We ran r²SCAN on the Ti_{Si}–N_{i} center in 4H-carborundum [P63mc] (ground-state configuration in each charge state) (remark: not checked against measurements) and found that its lowest principal value of the elastic dipole (positive if it expands the crystal) (charge 0) is 8.6 eV, its middle principal value of the elastic dipole (positive if it expands the crystal) (charge 0) is 18.2 eV and its highest principal value of the elastic dipole (positive if it expands the crystal) (charge 0) is 37.3 eV. When the Hf_{Al}–Zr_{Al} center in α-aluminum(III) oxide (ground-state configuration in each charge state) is calculated with DD-r²SCAN (remark: the supercell may bias an open shell's anisotropy; not checked against measurements), the lowest principal value of the elastic dipole (positive if it expands the crystal) (charge +1, Fermi level at the valence band top) is 34.4 eV, the middle principal value of the elastic dipole (positive if it expands the crystal) (charge +1, Fermi level at the valence band top) is 39.2 eV and the highest principal value of the elastic dipole (positive if it expands the crystal) (charge +1, Fermi level at the valence band top) is 39.2 eV. When the Mg_{Hf}–S_{O} center in m-hafnium(IV) oxide (ground-state configuration in each charge state) is calculated with DD-r²SCAN (remark: not checked against measurements), the lowest principal value of the elastic dipole (positive if it expands the crystal) (charge 0) is 1.8 eV, the middle principal value of the elastic dipole (positive if it expands the crystal) (charge 0) is 8.6 eV and the highest principal value of the elastic dipole (positive if it expands the crystal) (charge 0) is 20.6 eV.